crystal; space group; system; theory; remark; result
monoclinic C2As2F12N2Te4; P2_1/c, monoclinic; at 0.5 GPa; rVV10; doubtful; hole mass (harmonic mean over directions) 2.893 m_e
CrFe5Tl2; I4/mmm; -; DFT-PBEsol; -; "elastic constant C13 107.5 GPa; elastic constant C33 186.0 GPa; elastic constant C44 74.88 GPa; largest spin moment on one atom 2.466 μB; Poisson's ratio (Hill average) 0.320; longitudinal speed of sound in a polycrystal 4.286 km/s"
monoclinic BaYLiTe3; P2_1/m, monoclinic; -; DFT (r2SCAN); -; volume 34.1 Å³ per atom
tetragonal Pt5Au; P4/mmm, tetragonal; -; r2SCAN+rVV10; doubtful: it includes the strain energy of another functional's geometry; energy of formation 0.02 eV per atom